DFT results

Within r2SCAN, K3ScSi2O7 (space group P63/mmc) (at 300 K) is found to have a frequency below which heat is carried in 100 nm grains (50%) of 146 cm-1.
Within r2SCAN, amorphous Bi53Ti30Si17 oxide (remark: a learned potential made the glass) is found to have a static dielectric constant of 24.154.
Within r2SCAN + SOC, Sr3In5 (space group Cmcm) (remark: The undoped crystal's own electrons and holes change the coefficient by 10 μV/K or more up to 10²¹ per cm³ at 300 K, up to 10²¹ at 600 K and up to 10²¹ at 900 K, and the second set's often at heavier doping and lower temperature too. Those values hang on the overlap, and on giving electrons and holes the same relaxation time. r2SCAN can close a real gap. HSE06 gives these bands no gap) is found to have a undoped Seebeck coefficient (c, 300 K) of 12 μV/K.
Within r2SCAN with HSE06 band edges, interstitial H in MgB12C2 (space group Imma) (in the growth that favours it most) is found to have a formation energy with Fermi level at valence band top (charge +1) of 0.53 eV, a formation energy with Fermi level at valence band top (charge 0) of 2.09 eV and a formation energy with Fermi level at valence band top (charge -1) of 4.76 eV.